| Formula | Case | Functional | Remark | Result |
|---|---|---|---|---|
| t-phase Hf0.5Zr0.5O2 (space group P42/nmc) with 6.25 cation% Si | clamped to the polar phase's (111) plane at -3% biaxial strain, in its own lowest orientation, one quasi-random Hf15Zr15Si2O64 cell | GGA-PBEsol | the same calculation in r2SCAN+rVV10 missed its lab check; the tetragonal cell is distorted, and is tetragonal only on average | average low-frequency dielectric constant at constant strain 24.4; clamped out-of-plane static dielectric constant, with the fourfold axis tilted about 55° from the normal 21.9; minimum principal value of the static relative permittivity tensor at fixed strain 19.3; intermediate principal low-frequency dielectric constant at constant strain, ionic plus electronic 22.3; largest principal static εr at constant strain 31.4 |
| vacancy-compensated Sr-doped Pca2₁ Hf0.5Zr0.5O2, Sr on 3.12% of cation sites and vacancies on 1.56% of O sites | (111) film at +2% biaxial strain, one quasi-random Zr16Hf15SrO63 cell | DFT-LDA | not checked against measurements | average low-frequency dielectric constant at constant strain 25.4; static dielectric constant perpendicular to the film plane at constant strain 24.6; average high-frequency dielectric constant ε∞ 5.26; clamped static relative permittivity along a (long axis) 21.8; constant-strain static dielectric constant, b-axis component 27.1; static dielectric constant parallel to the polarization axis c at constant strain 27.3 |